DFT results

compound  symmetry  method  remark  mixing enthalpy with respect to Cm Sn4Se3S5 and Cm Hf4Se3S5 [meV/atom]
monoclinic HfSn3Se3S5  #8  LDA  doubtful: it includes the strain energy of another functional's geometry  40.78